Computed values

We ran DFT-r2SCAN on a neutral S vacancy in Zn4SSeTe2 in Pmm2 (32-atom cell, from the pure elements) and found that its E_form is 3.93 eV. When Ir3InAl2 in P4/mmm is calculated with DFT-r2SCAN, the average volume per atom is 14.6 Å³/atom.